Compound; Space group; Case; Theory; Remark; Result
Sn2ZrTiO6; R3m; -; r²SCAN; doubtful; electron effective mass m* 1.44 m_e
BiK2SbO6; R3; biaxially strained by -4.5% in the (10-10) plane; AM05; -; computed direct gap Eg,dir 1.668 eV
Pb2HfSnO6; I4mm; at 6 GPa; GGA-PBEsol; -; volume change -3.567 %
Nb3TaN4; Pm; uniaxial strain ∥ [010]: +0.5%; PET-OMat-S (machine-learned potential); -; cell volume per atom 13.3 Å³/atom
PbNb2S; Imm2; -; SevenNet-0 (machine-learned potential); without LO-TO splitting; top zone-centre optical mode 396 cm⁻¹
HfZrBa2O6; P4/mmm; -; GGA-PBE; -; "mass per unit volume 7.091 g/cm³; average nearest-neighbor distance ⟨dNN⟩ 2.280 Å; unit cell dimension a 4.217 Å; unit-cell parameter c 8.434 Å; average nearest-neighbor distance at the 12-coordinate Ba site 2.982 Å"
ZrMnO3; R-3; -; MS2; -; maximum spin magnetic moment on a single atom 4.503 Bohr magnetons
Hf2TiSnS8; -; sheet, +1.5% uniaxial strain in its plane, at right angles to a shortest lattice vector, other dimensions held; GGA-PBE; -; reciprocal of the direction-averaged inverse hole effective mass 0.331 m_e